Compound, Symmetry, Case, Method, Remark, Segregation energy at the site closest to the fault plane (negative = bound) [eV], "Minimum segregation energy among sites near the fault, negative if attractive [eV]"
hexagonal ruthenium, "P63/mmc, hexagonal", Sb on Ru's site at the top of the slip by 1/3[-12-10] on (10-10), RPBE on r2SCAN geometries, not checked against measurements, -0.739, -0.756